DFT-r2SCAN predicts that LaYTi₂O₆ (#123) (lattice parameters set to LaYSc₂O₆ values) has a density of states within about 0.2 eV of the Fermi level of 0.482 states/eV per atom.
DFT-HSE06 predicts that CaIrAl₄Si₂ (#123) has a density of states within about 0.2 eV of the Fermi level of 0.139 states/eV per atom.
DFT (LDA) gives 3R-Ta₂CS₂ (#166) (+2% (0001) biaxial strain) a density of states within about 0.2 eV of the Fermi level of 0.296 states/eV per atom.
DFT-r2SCAN gives MoNb₂AlC₃ (#160) a density of states within about 0.2 eV of the Fermi level of 0.326 states/eV per atom.
DFT-r2SCAN predicts that Zr₂VFe₃ (#166) (parallel (FM) spin order) has a density of states within about 0.2 eV of the Fermi level of 0.781 states/eV per atom, a spin polarisation near the Fermi level of 8.54 % and a largest spin moment on one atom of 1.967 μB.
PBEsol+SOC predicts that MnPd₆Au₂ (#12) has a density of states within about 0.2 eV of the Fermi level of 0.879 states/eV per atom, a largest spin moment on one atom of 3.875 μB and a largest orbital moment on one atom, in size of 0.013 μB.
r²SCAN+rVV10 gives NiPd₄In (#65) (6 GPa) a density of states within about 0.2 eV of the Fermi level of 0.658 states/eV per atom, a spin polarisation near the Fermi level of -46.69 % and a largest spin moment on one atom of 0.818 μB.
DFT-PBEsol gives TiNbMo₅ (#42) (-1% strain applied along the [010] axis) a density of states within about 0.2 eV of the Fermi level of 0.829 states/eV per atom, an energy relative to the unstrained cell of 1.291 meV/atom and a uniaxial stress, positive in tension of -2.560 GPa.